Q: What does r2SCAN+D3(BJ) give for AgGeSeS2 (C2/m)?
A: The computed band-gap energy is 0.00 eV.

Q: What does HSE06+D3(BJ) give for a 2D sheet of AsP3 (No. 8) (number of layers: 1)?
A: The computed band-gap energy is 2.53 eV.

Task: estimate the HISS+SOC result for a (10-10) slab of AlNiTh (No. 189) (18.0 Å thick film).
Answer: computed band-gap energy 0.00 eV

Q: What does HSE06 give for a (10-10) slab of Ca2H3Br (No. 164) (10.0 Å thick film)?
A: The computed band-gap energy is 2.64 eV.

Q: What does HISS give for the (110) surface of TiRhCoZn (F-43m) (6.2 Å film)?
A: The computed band-gap energy is 0.00 eV.

Task: estimate the sX-LDA result for Al2PAs (No. 29).
Answer: computed band-gap energy 1.00 eV

Q: What does r2SCAN give for PtSO4 (No. 63)?
A: The computed band-gap energy is 0.36 eV.

Task: estimate the HSE06 result for a (100) slab of TaZr2Ge2 (No. 127) (10.4 Å thick film).
Answer: computed band-gap energy 0.00 eV

Task: estimate the HSE06 result for a slab cut parallel to the (100) plane of MgRb2HF3 (film thickness ca. 10 Å, Miller indices {100} in the underlying tetragonal lattice, Cs substitution at the outermost Rb positions).
Answer: computed band-gap energy 4.26 eV

Task: estimate the HSE06 result for the (001) surface of SrPd5Bi2 (Immm) (11.5 Å film).
Answer: computed band-gap energy 0.00 eV

Q: What does HSE06 give for Zn4Be2TeSe5 (No. 8)?
A: The computed band-gap energy is 2.25 eV.

Task: estimate the HSE06 result for CdInBr3 (No. 62).
Answer: computed band-gap energy 2.59 eV